Calculations on the reaction SiFN(CH3)2* → SiN(CH3)2* + F* on Ni/Si-terminated NiSi(010) (axes b < a < c) with rev-vdW-DF2 yield a Si-F distance in the transition state (breaking bond) of 1.73 Å, a magnitude of the transition state's imaginary frequency (rigid slab) of 74 cm-1, a net Bader charge on the adsorbate in the transition state of 0.04 e and a zero-point correction to the forward barrier of -0.04 eV.